{"formula": "surface reaction NiCl₂(ads) + Al(ads) → AlCl(ads) + NiCl(ads) on Ni(111)", "xc": "rev-vdW-DF2", "remark": "the saddle is only one stage's, and another may be higher; DFT didn't follow the whole path", "Ni-Cl distance in the transition state (breaking bond) [Å]": 2.19, "Cl-Al distance in the transition state (forming bond) [Å]": 2.44, "magnitude of the transition state's imaginary frequency (rigid slab) [cm-1]": 60, "net Bader charge on the adsorbate in the transition state [e]": 0.48, "zero-point correction to the forward barrier [eV]": 0.00}